Simulation summary

C8H8O2 in P-1 by r²SCAN+rVV10 -> rigidity modulus 6.5 GPa, Young's modulus 17.0 GPa, Poisson ratio (ν) 0.30, ρ 1.42 g cm⁻³, hydrostatic bulk modulus 11.5 GPa, universal anisotropy 11